Computed values

According to r2SCAN+rVV10, the band of the bend of GeH bonded to three Si (2 modes per cell) at the reacting site after the step AsH3(g) → AsH2* + H* (at the two atoms of one dimer (bare Si and bare Ge)) on clean Si(001)-2×1 (2.4 nm² cell) (remark: the product may have lower forms) has an intensity-weighted band center in the harmonic approximation of 570 1/cm and a harmonic wavenumber with deuterium substituted for hydrogen of 409 1/cm.
At the r2SCAN+rVV10 level, the band of the Si-O stretch of OH bonded to Si (mixed with the bend of OH bonded to Si; motion of the slab's own bonds; 4 modes per cell) at the reacting site before the step O-H* + HfCp(NMe2)3 → O-Hf(C5H5)(NMe2)2* + HNMe2 on α-cristobalite SiO2(101) with 4.9 single silanols per nm² (1.6 nm² cell) (remark: such values missed their lab check in r2SCAN+rVV10) shows an intensity-weighted band center in the harmonic approximation of 912 1/cm and a harmonic wavenumber with deuterium substituted for hydrogen of 907 1/cm.